Computed values

Crystal & Space group & Case & Method & Result \\
\hline
orthorhombic MnFe₂Ge₃(001) & Cmmm, #65 & - & BEEF-vdW, on RPBE's structures & E_ads of COOH (BEEF-vdW) -0.79 eV; ΔE(*COOH) − ΔE(*HCOO) from DFT with BEEF-vdW 0.62 eV; E_ads of HCOO (BEEF-vdW) -1.41 eV \\
Sr4Au3Zn & Pmm2 & (001) surface & BEEF-vdW, on RPBE's structures & E_ads of COOH (BEEF-vdW) -1.61 eV; ΔE(*COOH) − ΔE(*HCOO) from DFT with BEEF-vdW 1.76 eV; E_ads of HCOO (BEEF-vdW) -3.37 eV \\
orthorhombic LaCu(101) & Pnma, #62 & - & BEEF-vdW, on RPBE's structures & E_ads of COOH (BEEF-vdW) -1.96 eV; ΔE(*COOH) − ΔE(*HCOO) from DFT with BEEF-vdW 1.59 eV; E_ads of HCOO (BEEF-vdW) -3.55 eV \\
CaCu2Si2 & I4/mmm & (001) surface, slab: large & BEEF-vdW, on RPBE's structures & E_ads of COOH (BEEF-vdW) -1.97 eV; E_ads of HCOO (BEEF-vdW) -3.06 eV; ΔE(*COOH) − ΔE(*HCOO) from DFT with BEEF-vdW 1.09 eV \\